Simulation summary

Calculations on an O dangling bond (backed by one Hf) near the interface of amorphous HfO$_2$ on monolayer WSe$_2$ (1.3 Å into the a-HfO$_2$ from interface 1) with HISS (remark: one site in one model; shallow levels aren't counted) yield a stable charge with the Fermi level at the VBM of monolayer WSe2 of 1 e and a stable charge with the Fermi level at the CBM of monolayer WSe2 of -1 e.